| formula | symmetry | case | method | density of states within about 0.2 eV of the Fermi level [states/eV per atom] | spin polarisation near the Fermi level [%] | largest spin moment on one atom [μB] |
|---|---|---|---|---|---|---|
| TiVO4 | C2221 | (110) surface, 13.8 Å film | DFT-PBEsol | 0.278 | 75.28 | 1.027 |